Simulation summary

Crystal  System  Theory  Remark  Atomic charge of Zr from Bader analysis [e]  Total Bader charge on the ligands [e]  Outward displacement Δz of the zirconium atom [Å]  Shortest Zr–surface bond length [Å]  Number of remaining Zr–surface bonds
β-ZrF4(100) surface  top Zr atom (originally bonded to 6 F) carrying 3 acnac (the surface has 3 F fewer; acnac = 4-iminopent-2-en-2-olate), 1.54 nm² slab cell  r2SCAN+rVV10  a state may be metastable; crowded by its periodic images  2.73  -1.56  1.87  2.20  2